Calculated properties

compound  space group  functional  result
TiTaPd4  P4/mmm  r2SCAN meta-GGA  atomic volume 15.5 A^3/atom
Tl2PuTa3O12  R-3m  r2SCAN+U  atomic volume 16.3 A^3/atom
PdSeS  P3m1  r2SCAN+rVV10  heat of formation -0.28 eV atom⁻¹
NaBaB9O15  R3c  r2SCAN meta-GGA  computed band-gap energy 6.11 eV
Sr2Au4Zn3Ge  P-4m2  r2SCAN meta-GGA  interband contribution to ε2 at 3 eV 4.9; interband contribution to ε2 at 5 eV 4.9
Pb2Cd3(SeO3)4I2  P2/c  r2SCAN meta-GGA  C46 -2.3 GPa
Nb6MoCo  I4/mmm  r2SCAN meta-GGA  DOS(EF) 0.68 per eV per atom
Sr3Cu4Ag2  C2/m  r2SCAN meta-GGA  ρλ product along the least favorable axis 23.9 ×10⁻¹⁶ Ω m²